Computed values

## clean α-quartz SiO₂(0001), its surface capped by siloxane (Si-O-Si) bridges, band of the symmetric Si-C stretch of CH3 bonded to Si (mixed with the motion of the slab's own bonds; one mode per cell) at the reacting site after the step SiMe3(NMe2) → SiMe3* + NMe2*, 1.4 nm² supercell
DFT-PBEsol results
remark: not checked against measurements; the product may have lower forms; less sure, as it couples to atoms that were held
infrared intensity (per cell, field normal to the surface): 10 km/mol